When MoVS2Te2 (P3m1) (+1.5% uniaxial strain along [1-100]) is calculated with rVV10, the magnetic moment is 0.13 μB/atom.

We ran PBEsol on CaCdF$_{4}$ (Cmmm, #65) and found that its electron effective mass is 0.56 m_e.